Crystal & Space group & Functional & Result \\
\hline
Cd$_4$SeS$_2$Te & Pm & DFT-HSE06 & atomic volume 28.6 Å³/atom \\
GaScN$_2$ & R3m & DFT-r2SCAN & heat of formation -1.19 eV atom⁻¹ \\